Calculated properties

| formula | symmetry | theory | alloy formation enthalpy from the P-43m parent compounds Sn₃Ge₅ and Sn₃C₅ [meV/atom] |
|---|---|---|---|
| Sn₃Ge₂C₃ | R3m | r²SCAN | 31.28 |